Relaxed structures from a DFT study of interstitial Cr in Ge4SeS3 (P-1)

They can include metastable forms and reference structures, such as a clean host or a free molecule. Learned potentials proposed many of the starting structures, and made any amorphous part.

A periodic cell (CrGe32S24Se8, atomic moments summing to 3.2 μB), relaxed in r2SCAN+rVV10 with forces of up to 0.25 eV/Å left:
65
Lattice="2.3529 -11.3034 -0.0003 -11.5463 -0.0593 -0.0006 -3.515 2.8268 -10.6645" pbc="T T T"
Cr -8.762 -5.893 -10.593
Ge -8.275 -1.645 -10.194
Ge -12.559 -7.482 -9.421
Ge -4.563 -4.578 -9.401
Ge -2.302 -1.76 -9.44
Ge -11.481 0.966 -9.394
Ge -5.792 1.095 -9.343
Ge -6.541 -7.684 -9.234
Ge -10.392 -4.596 -9.171
S -10.489 -2.282 -9.213
S -9.032 -7.866 -9.057
S -3.369 -7.78 -9.06
S -4.657 -2.168 -9.092
S -13.878 0.614 -9.076
S -12.674 -5.065 -9.046
S -6.93 -5.084 -9.039
S -8.162 0.954 -9.01
Se -7.573 -2.11 -7.096
S -3.987 -4.981 -6.993
S -10.934 0.615 -7.024
S -5.191 0.674 -6.994
Se -0.494 -7.78 -6.936
S -9.803 -4.985 -6.911
Se -1.749 -2.112 -6.945
Ge -10.758 -1.774 -6.784
Se -6.26 -7.755 -6.732
Ge -9.559 -7.396 -6.659
Ge -3.739 -7.364 -6.673
Ge -7.404 -4.528 -6.672
Ge -5.127 -1.756 -6.725
Ge -8.525 0.961 -6.674
Ge -2.802 0.979 -6.697
Ge -1.65 -4.607 -6.642
Ge -4.028 -9.587 -4.018
Ge -8.846 -1.168 -4.019
Ge -9.848 -9.547 -3.945
Ge -7.651 -6.788 -3.87
Ge -1.919 -6.773 -3.943
Ge -11.114 -3.895 -3.948
Ge -5.346 -3.913 -3.903
Ge -3.146 -1.08 -3.915
S -1.624 -9.171 -3.778
Se -6.325 -0.871 -3.805
Se -10.969 -6.408 -3.706
Se -12.158 -0.774 -3.729
S -7.441 -9.199 -3.594
S -8.739 -3.553 -3.628
S -2.99 -3.506 -3.647
Se -5.16 -6.426 -3.536
S -4.057 -9.668 -1.626
S 1.221 -9.162 -1.607
S -0.056 -3.507 -1.58
S -9.304 -0.713 -1.591
S -3.556 -0.607 -1.559
S -8.11 -6.36 -1.538
S -2.327 -6.344 -1.533
S -5.866 -3.515 -1.542
Ge -1.327 -9.492 -1.371
Ge -7.233 -9.677 -1.284
Ge -8.248 -3.943 -1.262
Ge -2.416 -3.944 -1.319
Ge -5.977 -0.845 -1.26
Ge -10.464 -6.844 -1.22
Ge -0.128 -1.096 -1.238
Ge -4.704 -6.571 -1.09

A periodic cell (CrGe32S24Se8, charge -4), relaxed in r2SCAN+rVV10 with forces of up to 0.12 eV/Å left:
65
Lattice="2.3529 -11.3034 -0.0003 -11.5463 -0.0593 -0.0006 -3.515 2.8268 -10.6645" pbc="T T T"
Cr -8.778 -5.948 -10.578
Ge -8.339 -1.731 -10.369
Ge -12.559 -7.475 -9.52
Ge -4.606 -4.647 -9.435
Ge -2.254 -1.761 -9.44
Ge -11.414 1.064 -9.435
Ge -5.855 1.162 -9.385
Ge -6.621 -7.566 -9.285
Ge -10.252 -4.704 -9.327
S -10.493 -2.329 -9.257
S -3.486 -7.723 -9.075
S -7.009 -5.164 -9.073
S -12.654 -5.085 -9.087
S -4.623 -2.18 -9.116
S -13.835 0.604 -9.084
S -9.03 -7.791 -9.038
S -8.149 0.905 -8.973
Se -7.534 -2.17 -7.09
S -3.978 -4.994 -6.997
S -10.921 0.621 -7.036
S -5.179 0.673 -7.045
Se -0.489 -7.775 -6.901
S -9.768 -5.024 -6.896
Se -1.703 -2.143 -6.946
Ge -10.701 -1.779 -6.852
Ge -5.101 -1.76 -6.757
Se -6.298 -7.753 -6.681
Ge -3.783 -7.392 -6.681
Ge -1.607 -4.667 -6.713
Ge -7.392 -4.607 -6.674
Ge -8.522 0.997 -6.657
Ge -2.799 1.012 -6.709
Ge -9.549 -7.4 -6.613
Ge -11.082 -3.885 -3.969
Ge -4.137 -9.553 -3.937
Ge -9.835 -9.484 -3.932
Ge -7.618 -6.845 -3.881
Ge -1.924 -6.728 -3.941
Ge -5.322 -4.006 -3.926
Ge -8.823 -1.159 -3.941
Ge -3.125 -1.054 -3.863
S -1.724 -9.128 -3.771
Se -6.296 -0.86 -3.815
Se -10.954 -6.393 -3.74
S -8.712 -3.57 -3.652
Se -12.118 -0.731 -3.713
S -2.98 -3.494 -3.628
S -7.489 -9.184 -3.457
Se -5.128 -6.482 -3.513
S -4.044 -9.705 -1.554
S 1.078 -9.09 -1.65
S -2.277 -6.332 -1.565
S -5.892 -3.538 -1.596
S -0.009 -3.478 -1.595
S -9.162 -0.772 -1.563
S -8.178 -6.345 -1.544
S -3.538 -0.548 -1.54
Ge -1.436 -9.406 -1.34
Ge -8.278 -3.951 -1.278
Ge -2.365 -3.965 -1.301
Ge 1.004 -6.745 -1.238
Ge -11.502 -1.067 -1.241
Ge -6.004 -0.763 -1.246
Ge -7.218 -9.555 -0.949
Ge -4.905 -6.775 -0.938

A periodic cell (CrGe32S24Se8, charge +1, atomic moments summing to 3.9 μB), relaxed in r2SCAN+rVV10:
65
Lattice="2.3529 -11.3034 -0.0003 -11.5463 -0.0593 -0.0006 -3.515 2.8268 -10.6645" pbc="T T T"
Cr -8.829 -5.819 -10.587
Ge -2.287 -1.732 -9.469
Ge -12.579 -7.464 -9.429
Ge -4.517 -4.597 -9.411
Ge -8.039 -1.797 -9.446
Ge -11.511 1.016 -9.442
Ge -5.666 1.011 -9.356
Ge -6.668 -7.588 -9.291
S -3.398 -7.854 -9.081
S -9.12 -7.805 -9.067
Ge -10.42 -4.527 -9.128
S -10.439 -2.193 -9.054
S -4.659 -2.19 -9.096
S -13.887 0.635 -9.091
S -8.067 0.604 -9.062
S -6.923 -5.141 -9.045
S -12.698 -5.024 -9.028
S -10.959 0.662 -7.053
S -4.008 -5.03 -7.021
Se -7.528 -2.19 -6.954
S -5.153 0.618 -6.995
Se -0.537 -7.766 -6.948
S -9.821 -4.982 -6.884
Se -1.805 -2.09 -6.948
Se -6.268 -7.87 -6.83
Ge -3.754 -7.428 -6.705
Ge -5.012 -1.797 -6.714
Ge -10.87 -1.715 -6.651
Ge -8.564 0.895 -6.69
Ge -2.77 0.997 -6.7
Ge -9.613 -7.4 -6.647
Ge -7.42 -4.675 -6.648
Ge -1.675 -4.599 -6.629
Ge -4.043 -9.582 -4.016
Ge -9.87 -9.534 -3.971
Ge -1.91 -6.735 -3.983
Ge -7.656 -6.783 -3.916
Ge -11.113 -3.878 -3.941
Ge -5.341 -3.898 -3.931
Ge -8.882 -1.119 -3.944
Ge -3.151 -1.054 -3.942
S -1.648 -9.142 -3.782
Se -12.162 -0.756 -3.756
Se -6.341 -0.849 -3.814
Se -5.139 -6.472 -3.69
Se -10.957 -6.4 -3.729
S -2.977 -3.466 -3.668
S -7.461 -9.192 -3.648
S -8.743 -3.51 -3.637
S -4.118 -9.557 -1.631
S 1.234 -9.145 -1.617
S -8.083 -6.341 -1.566
S -2.315 -6.262 -1.577
S -5.8 -3.574 -1.587
S -0.052 -3.479 -1.582
S -9.327 -0.673 -1.558
S -3.545 -0.602 -1.583
Ge -1.333 -9.485 -1.392
Ge -7.298 -9.625 -1.326
Ge -10.44 -6.817 -1.253
Ge -8.169 -3.926 -1.297
Ge -2.436 -3.844 -1.316
Ge -0.15 -1.08 -1.257
Ge -5.925 -0.996 -1.292
Ge -4.656 -6.506 -1.245

A periodic cell (CrGe32S24Se8, charge +1, atomic moments summing to 3.9 μB), relaxed in r2SCAN+rVV10 with forces of up to 0.14 eV/Å left:
65
Lattice="2.3529 -11.3034 -0.0003 -11.5463 -0.0593 -0.0006 -3.515 2.8268 -10.6645" pbc="T T T"
Ge -10.672 -4.692 -10.188
Ge -8.125 -1.469 -10.039
Ge -6.845 -7.454 -9.396
Ge -1.059 -7.486 -9.421
Ge -2.27 -1.761 -9.403
Ge -4.493 -4.623 -9.333
Ge -5.67 1.009 -9.335
Ge -11.479 1.055 -9.338
S -12.756 -5.118 -9.184
S -10.531 -2.051 -9.168
S -3.417 -7.888 -9.083
S -9.218 -7.815 -9.071
S -4.648 -2.217 -9.09
S -13.866 0.602 -9.058
S -8.08 0.708 -9.083
S -6.857 -5.063 -8.879
Cr -8.822 -3.618 -8.718
S -3.901 -5.047 -6.995
S -5.17 0.601 -6.981
S -10.97 0.674 -6.979
Se -6.306 -7.845 -6.913
Se -0.547 -7.765 -6.919
S -9.682 -5.023 -6.898
Se -7.526 -2.207 -6.901
Se -1.781 -2.129 -6.924
Ge -10.817 -1.737 -6.766
Ge -3.783 -7.458 -6.716
Ge -9.569 -7.425 -6.699
Ge -1.521 -4.643 -6.741
Ge -5.02 -1.819 -6.723
Ge -8.582 0.936 -6.674
Ge -2.792 1.003 -6.681
Ge -7.378 -4.668 -6.362
Ge -9.922 -9.591 -3.974
Ge -4.097 -9.575 -4.019
Ge -7.662 -6.829 -3.963
Ge -1.869 -6.793 -4
Ge -11.045 -3.948 -3.996
Ge -5.262 -3.902 -3.976
Ge -8.808 -1.189 -4.022
Ge -3.068 -1.124 -3.963
Se -5.158 -6.431 -3.767
S -7.526 -9.2 -3.657
S -1.743 -9.186 -3.673
Se -10.914 -6.468 -3.726
Se -12.103 -0.808 -3.731
Se -6.308 -0.789 -3.739
S -8.665 -3.588 -3.64
S -2.921 -3.541 -3.649
S -4.595 -9.221 -1.618
S 1.168 -9.185 -1.6
S -2.273 -6.375 -1.606
S -5.828 -3.496 -1.552
S 0.048 -3.546 -1.606
S -9.207 -0.769 -1.603
S -3.463 -0.701 -1.589
S -8.117 -6.328 -1.526
Ge -6.965 -9.665 -1.351
Ge -1.213 -9.591 -1.297
Ge -4.622 -6.816 -1.331
Ge -2.351 -3.954 -1.311
Ge -8.257 -3.835 -1.254
Ge 1.011 -6.787 -1.223
Ge -11.589 -1.189 -1.24
Ge -5.838 -1.032 -1.237

A periodic cell (CrGe32S24Se8, charge +1, atomic moments summing to 2.7 μB), relaxed in r2SCAN+rVV10 with forces of up to 0.13 eV/Å left:
65
Lattice="2.3529 -11.3034 -0.0003 -11.5463 -0.0593 -0.0006 -3.515 2.8268 -10.6645" pbc="T T T"
Cr -8.848 -5.847 -10.561
Ge -4.546 -4.59 -9.471
Ge -8.033 -1.825 -9.45
Ge -2.298 -1.737 -9.482
Ge -11.528 1.009 -9.46
Ge -12.571 -7.48 -9.44
Ge -5.659 1.008 -9.373
Ge -6.676 -7.627 -9.296
S -3.41 -7.854 -9.099
S -9.141 -7.822 -9.065
S -6.985 -5.171 -9.083
Ge -10.419 -4.561 -9.091
S -10.43 -2.234 -9.062
S -4.676 -2.185 -9.113
S -13.896 0.628 -9.098
S -8.062 0.579 -9.083
S -12.689 -5.038 -9.027
S -4.03 -5.04 -7.057
S -10.954 0.638 -7.075
Se -7.53 -2.216 -6.958
Se -1.81 -2.092 -6.957
S -5.163 0.614 -7.007
Se -0.546 -7.771 -6.939
S -9.819 -5.007 -6.862
Se -6.265 -7.892 -6.839
Ge -3.751 -7.431 -6.727
Ge -7.421 -4.699 -6.656
Ge -5.012 -1.802 -6.725
Ge -10.874 -1.73 -6.655
Ge -8.558 0.869 -6.715
Ge -2.779 0.993 -6.7
Ge -9.621 -7.436 -6.631
Ge -1.703 -4.602 -6.634
Ge -4.041 -9.563 -3.958
Ge -9.882 -9.515 -3.957
Ge -1.925 -6.731 -3.966
Ge -7.671 -6.751 -3.933
Ge -11.124 -3.864 -3.922
Ge -5.337 -3.879 -3.926
Ge -8.871 -1.084 -3.937
Ge -3.137 -1.045 -3.934
S -1.644 -9.136 -3.76
Se -6.331 -0.826 -3.796
Se -12.145 -0.743 -3.764
Se -5.157 -6.453 -3.695
Se -10.972 -6.391 -3.707
S -2.973 -3.46 -3.665
S -7.456 -9.161 -3.635
S -8.748 -3.48 -3.635
S -4.012 -9.521 -1.555
S 1.301 -9.139 -1.61
S -8.084 -6.32 -1.585
S -2.344 -6.262 -1.566
S -5.796 -3.565 -1.58
S -0.052 -3.458 -1.569
S -9.305 -0.623 -1.552
S -3.517 -0.606 -1.571
Ge -7.224 -9.566 -1.363
Ge -1.329 -9.479 -1.366
Ge -10.435 -6.824 -1.251
Ge -8.173 -3.906 -1.304
Ge -2.443 -3.844 -1.308
Ge -5.893 -1.003 -1.275
Ge -0.135 -1.04 -1.262
Ge -4.718 -6.528 -1.249

A periodic cell (CrGe72S54Se18, charge +1, atomic moments summing to 3.9 μB), relaxed in r2SCAN+rVV10:
145
Lattice="6.8548 8.5378 -10.6638 6.9353 8.5062 10.6651 10.3842 -8.4173 -10.6642" pbc="T T T"
Ge 14.583 1.171 -17.379
Ge 14.274 -0.93 -14.615
Ge 16.476 1.875 -14.592
Ge 13.078 4.715 -14.619
Ge 18.837 4.788 -14.596
Se 13.243 2.169 -14.401
Se 18.986 2.261 -14.378
S 16.634 -0.533 -14.32
S 15.443 5.124 -14.312
S 21.21 5.146 -14.306
S 13.762 -0.599 -12.251
S 12.598 5.034 -12.281
S 11.475 -3.396 -12.223
S 10.318 2.235 -12.236
S 16.078 2.285 -12.231
S 18.356 5.101 -12.239
Ge 11.366 -0.974 -11.971
Ge 10.238 4.654 -11.964
Ge 15.964 4.706 -11.957
Ge 13.707 1.837 -11.915
Ge 18.293 7.522 -11.905
Ge 10.5 -7.334 -9.417
Ge 9.294 -1.671 -9.419
Ge 15.076 -1.658 -9.428
Ge 11.629 1.151 -9.368
Ge 17.427 1.162 -9.355
Ge 8.127 3.972 -9.436
Ge 13.905 4 -9.427
Ge 19.688 4.023 -9.406
Ge 10.455 6.769 -9.397
Ge 16.24 6.814 -9.355
Ge 22.018 6.833 -9.353
Ge 12.898 9.507 -9.278
Ge 12.676 -4.402 -9.116
S 9.245 0.745 -9.067
S 15.027 0.744 -9.072
S 11.533 3.569 -9.087
S 17.314 3.58 -9.08
S 8.075 6.399 -9.072
S 19.631 6.444 -9.056
S 16.14 9.233 -9.062
S 10.454 9.252 -9.054
S 21.934 9.268 -9.088
S 10.401 -4.888 -9.016
S 12.674 -2.073 -9.046
S 13.854 6.414 -9.044
S 7.544 -4.962 -6.999
S 6.393 0.691 -7.009
S 12.161 0.75 -7.002
S 5.227 6.334 -6.995
S 10.983 6.39 -7.029
S 16.769 6.396 -7.001
Se 9.768 -2.049 -6.916
Se 8.619 3.592 -6.949
Se 14.402 3.587 -6.944
Se 7.466 9.233 -6.938
Se 19.021 9.292 -6.941
Se 13.272 9.219 -6.823
Ge 6.526 -1.715 -6.718
Ge 8.762 1.063 -6.695
Ge 14.538 1.072 -6.697
Ge 5.373 3.923 -6.727
Ge 11.12 3.986 -6.715
Ge 16.911 3.99 -6.718
Ge 7.598 6.694 -6.699
Ge 13.359 6.681 -6.675
Ge 19.138 6.764 -6.696
Ge 9.941 9.647 -6.651
Ge 15.784 9.655 -6.692
Ge 9.88 -4.565 -6.618
Ge 12.264 -1.63 -6.643
Ge 5.133 1.81 -4.008
Ge 10.856 1.901 -3.959
Ge 16.616 1.904 -3.956
Ge 7.305 4.629 -3.977
Ge 9.66 7.552 -3.953
Ge 15.424 7.564 -3.957
Ge 14.237 13.214 -3.95
Ge 8.43 -1.006 -3.929
Ge 14.202 -0.988 -3.924
Ge 13.067 4.64 -3.946
Ge 18.829 4.682 -3.908
Ge 11.873 10.316 -3.907
Ge 17.663 10.329 -3.938
Se 5.211 -0.756 -3.824
S 7.524 2.224 -3.76
Se 10.95 -0.629 -3.726
Se 16.722 -0.619 -3.729
S 13.248 2.239 -3.668
Se 4.034 4.925 -3.677
Se 9.799 5.033 -3.731
Se 15.571 5.041 -3.735
S 17.79 7.926 -3.659
Se 14.386 10.693 -3.713
S 16.597 13.587 -3.651
S 19.009 2.271 -3.611
S 12.023 7.911 -3.644
S 2.243 -0.646 -1.566
S 8.008 -0.57 -1.572
S 13.814 -0.58 -1.562
S 5.008 1.808 -1.638
S 10.372 2.206 -1.617
S 16.119 2.244 -1.59
S 6.89 5.074 -1.576
S 12.665 5.063 -1.578
S 9.166 7.877 -1.592
S 14.937 7.885 -1.591
S 11.468 10.723 -1.552
S 13.738 13.532 -1.589
Ge 7.874 1.854 -1.371
Ge 5.627 -0.986 -1.314
Ge 1.931 1.696 -1.299
Ge 13.714 1.842 -1.311
Ge 16.039 4.667 -1.255
Ge 6.794 7.495 -1.303
Ge 12.55 7.481 -1.291
Ge 11.35 13.142 -1.285
Ge 10.303 4.591 -1.249
Ge 4.554 4.834 -1.244
Ge 9.098 10.292 -1.228
Ge 14.884 10.304 -1.229
Ge 13.661 15.929 -1.245
Cr 3.875 2.722 0.094
Ge 11.653 1.141 1.241
Ge 10.47 6.796 1.228
Ge 8.22 3.937 1.268
Ge 13.96 3.97 1.3
Ge 12.801 9.612 1.299
S 5.79 3.424 1.632
S 11.579 3.558 1.602
S 8.09 6.348 1.569
S 13.861 6.387 1.575
S 10.412 9.214 1.596
S 12.694 12.033 1.575
S 8.713 3.515 3.635
Se 5.187 6.359 3.716
Se 10.947 6.41 3.716
S 7.563 9.158 3.666
S 2.898 3.536 3.786
Se 9.793 12.055 3.75
Ge 7.708 6.751 3.942
Ge 5.296 3.859 4.02
Ge 11.08 3.893 3.969
Ge 9.938 9.526 3.959
Ge 9.616 7.443 6.704

A periodic cell (CrGe72S54Se18, charge -1, atomic moments summing to 2.6 μB), relaxed in r2SCAN+rVV10:
145
Lattice="6.8548 8.5378 -10.6638 6.9353 8.5062 10.6651 10.3842 -8.4173 -10.6642" pbc="T T T"
Ge 14.586 1.149 -17.434
Ge 14.271 -0.974 -14.636
Ge 16.456 1.869 -14.616
Ge 13.062 4.68 -14.641
Ge 18.843 4.795 -14.63
Se 13.243 2.116 -14.429
Se 18.967 2.263 -14.374
S 15.437 5.132 -14.363
S 16.604 -0.555 -14.316
S 21.223 5.143 -14.333
S 10.297 2.203 -12.258
S 16.042 2.324 -12.26
S 12.625 4.922 -12.313
S 18.348 5.126 -12.284
S 11.4 -3.416 -12.227
S 13.688 -0.528 -12.234
Ge 10.287 4.629 -11.982
Ge 15.945 4.746 -12.009
Ge 18.286 7.555 -11.971
Ge 11.263 -1.005 -11.948
Ge 13.651 1.96 -11.917
Ge 14.813 -1.541 -10.242
Ge 10.514 -7.417 -9.509
Ge 9.291 -1.691 -9.447
Ge 11.644 1.135 -9.382
Ge 17.292 1.269 -9.383
Ge 8.126 3.956 -9.443
Ge 13.962 3.994 -9.363
Ge 19.681 4.055 -9.371
Ge 10.47 6.735 -9.427
Ge 16.217 6.858 -9.354
Ge 22.002 6.854 -9.358
S 12.611 -2.175 -9.256
Ge 12.939 9.522 -9.257
Ge 12.706 -4.497 -9.235
S 10.424 -4.99 -9.109
S 9.253 0.724 -9.079
S 14.956 1.103 -9.102
S 11.562 3.547 -9.089
S 17.318 3.693 -9.075
S 8.085 6.374 -9.075
S 19.628 6.467 -9.052
S 10.473 9.229 -9.073
S 16.139 9.276 -9.063
S 21.881 9.267 -9.128
S 13.851 6.465 -9.02
Se 15.527 -2.004 -7.168
S 12.186 0.688 -7.056
S 7.57 -4.982 -7.037
Se 9.83 -2.096 -6.981
S 6.367 0.68 -7.027
Se 8.617 3.572 -6.956
S 5.233 6.332 -6.998
S 10.992 6.38 -7.034
S 16.768 6.462 -6.984
Se 14.365 3.706 -6.863
Se 7.484 9.216 -6.918
Se 19.003 9.31 -6.931
Ge 12.382 -1.693 -6.823
Ge 14.577 1.131 -6.782
Se 13.244 9.276 -6.801
Ge 9.918 -4.614 -6.71
Ge 6.514 -1.732 -6.74
Ge 8.739 1.041 -6.712
Ge 5.375 3.917 -6.735
Ge 11.123 3.976 -6.722
Ge 16.893 4.059 -6.707
Ge 7.61 6.7 -6.696
Ge 13.371 6.713 -6.673
Ge 19.136 6.79 -6.688
Ge 9.952 9.663 -6.672
Ge 15.767 9.692 -6.697
Ge 14.238 -0.989 -3.987
Ge 5.154 1.748 -3.957
Ge 10.816 1.913 -3.998
Ge 16.574 1.942 -3.981
Ge 7.264 4.601 -3.957
Ge 13.039 4.655 -3.995
Ge 9.627 7.557 -3.958
Ge 15.409 7.579 -3.986
Ge 17.659 10.31 -3.962
Ge 14.235 13.239 -3.964
Ge 8.415 -0.986 -3.93
Se 5.251 -0.821 -3.851
Ge 18.81 4.664 -3.893
Ge 11.846 10.34 -3.914
Se 10.95 -0.623 -3.79
Se 16.745 -0.585 -3.752
S 7.543 2.199 -3.766
S 13.205 2.256 -3.732
Se 9.758 5.042 -3.723
Se 15.539 5.068 -3.747
S 11.987 7.926 -3.652
S 17.779 7.91 -3.654
Se 14.361 10.716 -3.726
S 16.599 13.58 -3.66
S 18.942 2.29 -3.524
Se 3.992 4.944 -3.545
S 10.391 2.206 -1.661
S 2.303 -0.652 -1.556
S 8.028 -0.576 -1.568
S 13.797 -0.556 -1.625
S 5.182 1.576 -1.594
S 15.991 2.263 -1.634
S 6.845 4.999 -1.552
S 12.65 5.064 -1.612
S 9.133 7.876 -1.591
S 14.905 7.887 -1.621
S 11.446 10.742 -1.555
S 13.737 13.552 -1.603
Ge 7.844 1.844 -1.36
Ge 13.628 1.871 -1.377
Ge 5.617 -0.925 -1.307
Ge 10.296 4.564 -1.255
Ge 15.951 4.658 -1.267
Ge 6.783 7.411 -1.315
Ge 12.522 7.473 -1.306
Ge 14.867 10.305 -1.253
Ge 11.352 13.175 -1.307
Ge 13.742 15.979 -1.269
Ge 1.833 1.729 -1.178
Ge 9.068 10.306 -1.215
Ge 4.467 4.747 -1.111
Cr 3.936 2.581 0.01
Ge 11.664 1.149 1.239
Ge 8.207 3.97 1.231
Ge 10.439 6.8 1.208
Ge 13.961 3.96 1.273
Ge 12.762 9.612 1.288
S 8.085 6.374 1.538
S 5.794 3.413 1.597
S 11.588 3.563 1.59
S 13.857 6.376 1.555
S 10.381 9.227 1.589
S 12.682 12.04 1.565
S 8.705 3.544 3.624
S 7.49 9.206 3.634
S 2.892 3.538 3.704
Se 10.936 6.414 3.691
Se 9.786 12.063 3.78
Ge 7.572 6.787 3.916
Ge 11.062 3.908 3.96
Ge 5.278 4.003 3.988
Ge 9.854 9.518 3.951
Ge 9.635 7.446 6.729

A periodic cell (CrGe72S54Se18, charge +2, atomic moments summing to 3.3 μB), relaxed in r2SCAN+rVV10:
145
Lattice="6.8548 8.5378 -10.6638 6.9353 8.5062 10.6651 10.3842 -8.4173 -10.6642" pbc="T T T"
Ge 14.433 1.277 -16.863
Ge 14.268 -0.931 -14.581
Ge 16.516 1.85 -14.575
Ge 13.09 4.749 -14.649
Ge 18.866 4.774 -14.631
Se 13.231 2.212 -14.39
S 16.636 -0.552 -14.294
S 15.46 5.102 -14.324
S 21.238 5.118 -14.319
S 10.334 2.238 -12.281
S 12.592 5.033 -12.281
S 11.466 -3.41 -12.225
S 13.763 -0.602 -12.222
S 16.1 2.27 -12.219
S 18.358 5.107 -12.23
Ge 11.363 -0.962 -11.963
Ge 10.204 4.652 -11.997
Ge 15.946 4.694 -11.955
Ge 13.733 1.808 -11.869
Ge 12.504 7.439 -11.923
Ge 18.345 7.479 -11.941
Ge 10.516 -7.316 -9.391
Ge 15.073 -1.654 -9.406
Ge 9.383 -1.622 -9.421
Ge 8.14 3.979 -9.401
Ge 13.909 3.974 -9.381
Ge 19.683 4.037 -9.405
Ge 10.461 6.788 -9.35
Ge 16.216 6.753 -9.357
Ge 12.805 -4.517 -9.349
Ge 11.676 1.149 -9.33
Ge 17.423 1.177 -9.34
Ge 22.003 6.815 -9.336
S 16.007 9.186 -9.169
S 10.403 -4.917 -9.088
S 12.691 -2.091 -9.075
S 9.295 0.764 -9.07
S 15.032 0.765 -9.065
S 11.537 3.561 -9.055
S 17.303 3.603 -9.069
S 8.072 6.393 -9.067
S 13.841 6.381 -9.068
S 19.622 6.464 -9.087
S 10.344 9.209 -9.06
S 21.986 9.205 -8.897
S 7.518 -5.03 -7.044
S 6.419 0.662 -7.013
S 12.177 0.711 -6.976
S 5.218 6.32 -6.983
S 10.986 6.375 -6.985
S 16.759 6.432 -7.006
Se 19.01 9.35 -7.012
Se 9.761 -2.082 -6.941
Se 15.554 -2.04 -6.915
Se 8.62 3.579 -6.907
Se 14.407 3.597 -6.895
Se 20.16 3.669 -6.912
Se 7.459 9.233 -6.909
Se 13.244 9.252 -6.935
Ge 6.525 -1.749 -6.756
Ge 9.873 -4.644 -6.735
Ge 12.282 -1.706 -6.715
Ge 8.781 1.043 -6.702
Ge 14.557 1.06 -6.697
Ge 5.356 3.933 -6.687
Ge 11.12 3.979 -6.704
Ge 16.922 4.023 -6.71
Ge 7.592 6.698 -6.697
Ge 13.362 6.73 -6.703
Ge 19.149 6.832 -6.734
Ge 9.95 9.626 -6.685
Ge 15.756 9.676 -6.734
Ge 8.436 -1.039 -3.962
Ge 14.266 -1.034 -3.998
Ge 5.049 1.845 -3.973
Ge 10.845 1.866 -3.98
Ge 16.636 1.894 -3.999
Ge 13.094 4.618 -4.008
Ge 18.841 4.671 -3.962
Ge 15.419 7.599 -3.977
Ge 11.885 10.313 -3.969
Ge 17.651 10.328 -3.987
Ge 14.246 13.227 -3.976
Ge 7.296 4.619 -3.938
Ge 9.65 7.534 -3.946
Se 5.196 -0.685 -3.752
Se 14.396 10.699 -3.757
Se 10.962 -0.632 -3.711
S 7.429 2.209 -3.656
S 13.202 2.237 -3.652
S 18.986 2.274 -3.654
Se 4.021 4.965 -3.699
Se 9.81 5.001 -3.655
Se 15.56 5.045 -3.716
S 12.028 7.899 -3.662
S 17.793 7.93 -3.672
Se 8.628 10.669 -3.707
S 16.62 13.58 -3.69
S 2.301 -0.669 -1.587
S 8.025 -0.63 -1.601
S 13.845 -0.613 -1.585
S 4.572 2.151 -1.588
S 16.128 2.231 -1.589
S 6.883 5.024 -1.568
S 9.165 7.859 -1.577
S 14.933 7.924 -1.618
S 11.496 10.706 -1.586
S 13.773 13.524 -1.593
S 10.258 2.243 -1.537
S 12.601 5.13 -1.547
Ge 2.188 1.743 -1.286
Ge 7.791 1.767 -1.296
Ge 13.783 1.774 -1.34
Ge 16.081 4.624 -1.287
Ge 6.774 7.451 -1.274
Ge 12.543 7.647 -1.305
Ge 14.896 10.343 -1.267
Ge 11.393 13.123 -1.288
Ge 4.511 4.563 -1.205
Ge 9.122 10.274 -1.213
Ge 13.725 15.931 -1.212
Ge 10.18 4.696 -1.144
Ge 11.213 1.165 0.495
Ge 13.858 4.451 0.458
Ge 5.85 1.115 1.243
Ge 8.168 3.954 1.318
Ge 10.447 6.839 1.263
Ge 12.8 9.643 1.297
S 11.484 3.651 1.498
S 13.9 6.562 1.457
S 5.79 3.533 1.595
S 8.073 6.378 1.599
S 10.41 9.245 1.6
S 12.697 12.048 1.605
Cr 13.339 2.203 1.774
S 2.93 3.491 3.677
S 8.691 3.529 3.657
Se 10.944 6.447 3.728
S 7.547 9.185 3.685
Ge 11.071 3.909 3.895
Ge 5.301 3.846 3.968
Ge 7.678 6.779 3.974
Ge 9.921 9.558 3.976
Ge 9.621 7.444 6.696
Se 6.369 7.796 6.948
